Calculated properties

We ran HSE06 on the point defect F_O in WO3 in P21/c, #14 (site 4e (2 × W, mean bond length 1.91 Å)) and found that its distance from the F atom to its nearest neighbour, W (charge +1) is 2.04 Å, its displacement of the F atom from the lattice site (charge +1) is 0.06 Å, its distance from the F atom to its nearest neighbour, W (charge 0) is 2.04 Å and its displacement of the F atom from the lattice site (charge 0) is 0.07 Å.